When the reaction Si-O + H2 → Si-H + H-O of one molecule with one Si-O bond in B- and P-doped silica glass with B:P:Si = 3:2:14 (simulated as Si28B6P4O75) (at one 1.62 Å bond picked for a low product, with the attacked Si bonded to 4 O, and the leaving O to 1 B and 1 Si at an angle of 121° to the bond) is calculated with rev-vdW-DF2 on r2SCAN+rVV10 geometries (remark: not checked against measurements; the glass is a bond-switching model; other bonds change too; includes a lasting rearrangement of the glass), the energy of the molecule beside the bond before it reacts (relative to the free gas and the empty glass) is 0.00 eV.
We ran scalar-relativistic Hartree-Fock on a neutral Nb atom interacting with a neutral I atom in vacuum (lowest electronic state found, relative to the separate atoms) (remark: not checked against measurements) and found that its interaction energy (1.4 Å apart) is 60.65 eV, its interaction energy (1.5 Å apart) is 42.01 eV, its interaction energy (1.6 Å apart) is 28.69 eV, its interaction energy (1.8 Å apart) is 12.41 eV, its interaction energy (2 Å apart) is 4.336 eV and its interaction energy (2.2 Å apart) is 0.374 eV.
We ran ωB97M-V with measured sublimation enthalpies on the reaction Ir(C2H4)2Cp(g) + 9 HCOOH(g) → Ir(s) + 18 CO(g) + 31/2 H2(g) (remark: this method missed its lab check) and found that its reaction enthalpy at 298 K is 13.22 eV.
We ran transition-state theory on r2SCAN+rVV10 on the reaction Et2S → C4H9S* + H* (by C-H scission, on the surface's metal atoms; Et2S = diethyl sulfide) on bare TiN(100) slab (1.16 nm² cell, gas at 10 Pa) (remark: this method missed its lab check on sticking probabilities; assumes that the H is carried off; with estimated vibrations) and found that its log10 of the net rate per site in s⁻¹, ignoring competing reactions (150 °C) is -4.7, its log10 of the net rate per site in s⁻¹, ignoring competing reactions (250 °C) is -3.4, its log10 of the net rate per site in s⁻¹, ignoring competing reactions (350 °C) is -2.6 and its log10 of the net rate per site in s⁻¹, ignoring competing reactions (450 °C) is -1.9.
We ran r2SCAN+rVV10 on (cyclopentadienyl)trimethoxohafnium adsorbed on amorphous MoO3 with 4.1 OH per nm² (a model of molybdenum's native oxide) (1.46 nm² cell) (remark: includes a rearrangement of the surface; one patch of a glass that a learned potential made) and found that its shortest distance from the molecule's Hf to the surface's O is 2.20 Å, its shortest distance from the molecule's O to the surface's Mo is 2.08 Å, its elongation of the molecule's most stretched Hf-O bond on adsorption is 13 % and its net Bader charge of the adsorbed molecule is 0.32 e.
When gaseous SnMeF3 (name: trifluoro(methyl)tin) is calculated with ωB97X-D3(BJ), the zero-point energy is 1.159 eV, the lowest harmonic wavenumber is 51 cm-1 and the highest harmonic wavenumber is 3202 cm-1.
When the reaction Si2H6* → SiH3SiH2* + H* on Si-terminated C54-TiSi2(111) is calculated with RPBE//rev-vdW-DF2 (remark: not checked against measurements), the reaction energy (each species adsorbed separately) is -0.34 eV.
We ran RPBE on an interstitial hydrogen atom at the commensurate interface between tetragonal WSi2(110) and the Ta-terminated (0001) surface of WC-type TaN (one solute atom per 0.71 nm², matched at 4:9 surface cells, rotated by 0.2°, TaN strained by 3.1% and 2.3%) (remark: the same calculation in r2SCAN missed its lab check; an idealized interface, with no sites tried inside the TaN; the conductor would break within itself first) and found that its Rice-Wang change in the work of separation per solute atom (negative if embrittling) (solute on the WSi2 fracture surface) is -0.57 eV.